NbRu3Si2 (space group P4/mmm); PBEsol; formation energy per atom: -0.58 eV atom⁻¹
CGe8Si3 (space group P3m1); PET-OMAD-S (machine-learned potential); formation energy per atom: 0.23 eV atom⁻¹
GaAlCu4S6 (space group Cm); PBEsol; formation energy per atom: -0.58 eV atom⁻¹
LuHBr2 (space group P63/mmc); r2SCAN+D3(BJ); formation energy per atom: -1.82 eV atom⁻¹
Mo2Ta2GeSi (space group P4mm); LAK; formation energy per atom: -0.24 eV atom⁻¹
Ir2NiCoAl4 (space group Cmmm); MACE-MPA-0 (machine-learned potential); formation energy per atom: -0.78 eV atom⁻¹
Pb3S2I2 (space group C2/m); RPA@r2SCAN; formation energy per atom: -0.76 eV atom⁻¹
NbTa2CN2 (space group Cm); PBEsol; formation energy per atom: -1.00 eV atom⁻¹
AlAgSSe (space group I212121); r²SCAN; formation energy per atom: -0.83 eV atom⁻¹
AlCuSrSi2 (space group I-4m2); MACE-MPA-0 (machine-learned potential); formation energy per atom: -0.36 eV atom⁻¹
Zr2Ti2PbP (space group I4mm); PBEsol; formation energy per atom: -0.70 eV atom⁻¹
ZrAl (space group P4/nmm); PBEsol; formation energy per atom: -0.23 eV atom⁻¹; vs observed: ZrAl (Cmcm): formation enthalpy = -85 kJ/mol
In5P2As3 (space group R3m); r²SCAN; formation energy per atom: -0.38 eV atom⁻¹
SrKP (space group R-3m); r²SCAN; formation energy per atom: -0.80 eV atom⁻¹
ZnHgMgSe3 (space group Pmm2); optB88-vdW (remark: doubtful: it includes the strain energy of another functional's geometry); formation energy per atom: -0.71 eV atom⁻¹
Sn2CGe (space group P-4m2); PET-OMat-S (machine-learned potential); formation energy per atom: 0.58 eV atom⁻¹
Ni3Pt5Ir (space group P31m); PBEsol; formation energy per atom: 0.00 eV atom⁻¹
In3N2As (space group P63mc); LDA; formation energy per atom: -0.01 eV atom⁻¹
WMoSr2O6 (space group P-1); TPSS (remark: doubtful: it includes the strain energy of another functional's geometry); formation energy per atom: -2.41 eV atom⁻¹
LaRu2SiP (space group I4mm); PET-OMat-S (machine-learned potential); formation energy per atom: -0.98 eV atom⁻¹
Pt7Al (space group Fm-3m); r²SCAN; formation energy per atom: -0.35 eV atom⁻¹
SnLiCsCl6 (space group P312); r²SCAN; formation energy per atom: -1.66 eV atom⁻¹
RuTa5 (space group Cmmm); LDA (remark: doubtful: it includes the strain energy of another functional's geometry); formation energy per atom: -0.15 eV atom⁻¹
ScBa2O3Cl (space group P4/nmm); MACE-MPA-0 (machine-learned potential); formation energy per atom: -3.11 eV atom⁻¹
Y4N3 (space group Pm-3m); HSE06; formation energy per atom: -1.49 eV atom⁻¹
Au3P2 (space group P-4m2); PBEsol; formation energy per atom: 0.21 eV atom⁻¹
Pt2TaZn (space group Pmm2); PBEsol; formation energy per atom: -0.53 eV atom⁻¹
In2Al2GaSb4As (space group Imm2); BEEF-vdW; formation energy per atom: -0.15 eV atom⁻¹
Sr6Te3S2Se (space group C2); PBEsol; formation energy per atom: -1.91 eV atom⁻¹
GaSc2AlN4 (space group Cm); PBEsol; formation energy per atom: -1.33 eV atom⁻¹
TlTeS (space group P1); MS1; formation energy per atom: -0.15 eV atom⁻¹
SrPtAl (space group P-62m); HSE06; formation energy per atom: -0.82 eV atom⁻¹